Calculated properties

barium ruthenium fluoride BaRuF<sub>6</sub> [R-3m] by r2SCAN → average Bader volume of Ba 23.0 Å³, average Bader volume of Ru 10.4 Å³, average Bader volume of F 13.9 Å³
Sr-La-Ag compound SrLaAg<sub>4</sub> [Immm] by r2SCAN → average Bader volume of Sr 20.0 Å³, average Bader volume of La 24.6 Å³, average Bader volume of Ag 27.4 Å³
Nd<sub>4</sub>O<sub>4</sub>Se<sub>3</sub> [Amm2] by r2SCAN → hole eff. mass (a direction) 0.41 mₑ, m<sub>h</sub>* along b 0.55 mₑ, m<sub>h</sub>* along c 3.6 mₑ
niobium palladium germanide NbPd<sub>2</sub>Ge<sub>3</sub> [Pmc2<sub>1</sub>] by r2SCAN → resistivity × MFP, worst axis 43.8 ×10⁻¹⁶ Ω m²
LaAuAl [Imm2] by r2SCAN (remark: metallic, and in good metals electrons carry most of the heat) → Wiedemann–Franz estimate of κ<sub>e</sub> at room temperature 16 W/m-K, bulk/shear modulus ratio 2.19, P-wave velocity V<sub>P</sub> 3.78 km/s, shear-wave speed c<sub>s</sub> 2.01 km/s, Debye sound velocity v<sub>D</sub> 2.25 km/s, characteristic Debye temperature Θ 233 K, amorphous limit of the lattice thermal conductivity 0.53 W/m-K
francium protactinium selenide Fr<sub>3</sub>PaSe<sub>8</sub> [I-42m] by r2SCAN+rVV10 → mean atomic volume 36.8 Å³/atom
sodium vanadium telluride NaV<sub>5</sub>Te<sub>8</sub> [Cm] by r2SCAN+rVV10 → formation energy per atom -0.59 eV atom⁻¹
Mn-Pt-Cu compound MnPt<sub>6</sub>Cu<sub>5</sub> [Cmmm] by r2SCAN → nearest-neighbour Pt–Cu distance 2.63 Å, nearest-neighbour Mn–Pt distance 2.65 Å
LuFe2B2 [I4/mmm] by r2SCAN → electric field gradient V<sub>zz</sub> at B 0.01 ×10²¹ V/m²
Ag-In-Sn compound AgIn<sub>6</sub>Sn<sub>3</sub> [P2<sub>1</sub>/m] by r2SCAN → ħω_p 5.18 eV, RMS Fermi velocity 8.22 ×10⁵ m/s, interconnect figure of merit ρλ 16.4 ×10⁻¹⁶ Ω m², lowest plasma frequency ω<sub>p</sub> 4.73 eV, max. plasma freq. 5.77 eV, ρλ along the most favorable axis 13.8 ×10⁻¹⁶ Ω m²
scandium platinum antimonide Sc<sub>2</sub>Pt<sub>9</sub>Sb [P4/mmm] by r2SCAN → ħω_p 2.72 eV, RMS Fermi velocity 3.06 ×10⁵ m/s, interconnect figure of merit ρλ 22.2 ×10⁻¹⁶ Ω m², lowest plasma frequency ω<sub>p</sub> 2.50 eV, max. plasma freq. 2.83 eV, ρλ along the most favorable axis 21.1 ×10⁻¹⁶ Ω m²
ScTiIr2 [P4/mmm] by r2SCAN → Sc 3d partial density of states at the Fermi level per eV per Sc atom 0.39, Ti 3d partial density of states at the Fermi level per eV per Ti atom 0.72, Ir 5d partial density of states at the Fermi level per eV per Ir atom 0.24
Fe-Ir compound FeIr<sub>4</sub> [I4/m] by r2SCAN → mean atomic volume 13.9 Å³/atom
Sc-Cu-Ag compound Sc<sub>2</sub>CuAg [P4/mmm] by r2SCAN → ħω_p 5.27 eV, RMS Fermi velocity 5.44 ×10⁵ m/s, interconnect figure of merit ρλ 10.1 ×10⁻¹⁶ Ω m², lowest plasma frequency ω<sub>p</sub> 5.26 eV, max. plasma freq. 5.29 eV, ρλ along the most favorable axis 9.57 ×10⁻¹⁶ Ω m²
C<sub>4</sub>H<sub>4</sub>N<sub>2</sub> [P2<sub>1</sub>/c] by r2SCAN with spin–orbit coupling → valence-band spin splitting 0.00 meV, spin-splitting parameter α of the valence band 0.00 eV Å, spin-splitting energy ΔE (CB) 0.00 meV, k-linear conduction-band spin-splitting coefficient 0.00 eV Å
strontium zirconium nitride SrZrN<sub>2</sub> [R-3m] by HSE06 → theoretical direct gap E<sub>g</sub>^dir 1.73 eV, theoretical band gap in the presence of spin-orbit coupling 1.15 eV
barium copper arsenide BaCu<sub>5</sub>As<sub>3</sub> [Cmcm] by r2SCAN → number of electrons in occupied 4p states per As atom 4.3, E<sub>F</sub>-referenced center of mass of the occupied As 4p partial DOS -3.65 eV
BaCaCuGe3 [Fmmm] by r2SCAN → number of electrons in occupied 4p states per Ge atom 3.4, E<sub>F</sub>-referenced center of mass of the occupied Ge 4p partial DOS -2.58 eV
titanium ruthenium rhodium antimonide TiRuRhSb [I-4m2] by r2SCAN → mean atomic volume 15.5 Å³/atom
YbPd2SiP [I4mm] by r2SCAN → N(E<sub>F</sub>) with SOC 1.12 per eV per atom
sodium gallium neptunium oxide NaGaNpO<sub>5</sub> [C2/c] by r2SCAN → magnitude of m<sub>s</sub>(Np) with SOC 0.94 Bohr magnetons
Ti-Mn-Pt compound TiMnPt<sub>6</sub> [P4/mmm] by r2SCAN → intensity reflection coefficient at 450 nm 65 %, intensity reflection coefficient at 550 nm 64 %, intensity reflection coefficient at 633 nm 63 %, intensity reflection coefficient at 650 nm 63 %
Cs-Tl compound CsTl [Fddd] by r2SCAN → minimum Tl–Tl interatomic distance 3.06 Å, nearest-neighbour Cs–Tl distance 3.77 Å
monticellite (CaMgSiO4) [Pnma] by r2SCAN → abs(C<sub>Q</sub>) for Mg 6.53 MHz, highest zero-field quadrupole resonance frequency of the Mg nuclei 1.89 MHz, electric field gradient V<sub>zz</sub> at Si -2.16 ×10²¹ V/m², asymmetry parameter of the electric field gradient at Si 0.47